Computed values

crystal, symmetry, method, atomic volume [A^3/atom]
ordered Sr0.5Ba0.5H2, P4/mmm, PBE, 18.9